{"compound": "clean Mo(110) surface", "system": "surface Mo atom (bonded to 2 H and 10 Mo, and to P of the adsorbate; 0.1 Å above the adsorbate-free surface's top heavy atom) beside intact adsorbed PH3, 0.89 nm⁻² coverage", "method": "RPBE ΔSCF on r2SCAN+rVV10 geometries", "remark": "its lab check passed, but had no case like this; at best metastable, as a reacted form is lower", "Mo 3d5/2 binding energy (referenced to the Fermi level, calibrated to one measured line) [eV]": 227.70, "XPS chemical shift of Mo 3d5/2 from the substrate component [eV]": -0.20}